compound & symmetry & system & theory & lowest optical phonon at the zone centre (negative if imaginary) [cm⁻¹] \\
\hline
1T-HfSe2 & P-3m1 & - & r²SCAN+rVV10 & 105.1 \\
PtNiSi2 & Pmc21 & at 5 GPa & PBEsol & 84.99 \\
β-CuCl & - & - & GFN1-xTB (tight binding) & 50.83 \\
BiSbN2Cl2 & No. 65 & - & SevenNet-l3i5 (machine-learned potential) & 39.22 \\